DFT results

r2SCAN with half a core hole predicts that an O atom (neighbours In at 2.08 Å (which has 5 O), In at 2.13 Å (6 O), In at 2.16 Å (5 O); 2.86 Å from the defect) at an O vacancy (charge 0; the missing O was bonded to 2 In and 2 Zn; nearest metals Zn at 1.6 Å, Zn at 1.9 Å, In at 2.1 Å, In at 2.5 Å and Ga at 3.4 Å) in amorphous indium gallium zinc oxide with an atomic ratio of In:Ga:Zn = 2:1:1 (1 eV broadening, energies calibrated against the measured ZnO peak) (remark: not checked against measurements; a learned potential made the glass) has a peak cross-section of the O K-edge absorption (1st of 3 peaks) of 1.30 Mb, a peak cross-section of the O K-edge absorption (2nd of 3 peaks) of 0.81 Mb and a peak cross-section of the O K-edge absorption (3rd of 3 peaks) of 0.62 Mb.
r2SCAN with half a core hole predicts that an O atom (neighbours Ga at 1.83 Å (which has 4 O), In at 2.11 Å (6 O), In at 2.18 Å (5 O)) in InGaZnO4 (amorphous) (pristine, quenched model 8, 1 eV broadening, energies calibrated against the measured ZnO peak) (remark: not checked against measurements; a learned potential made the glass) has a peak cross-section of the O K-edge absorption (1st of 2 peaks) of 0.94 Mb and a peak cross-section of the O K-edge absorption (2nd of 2 peaks) of 1.06 Mb.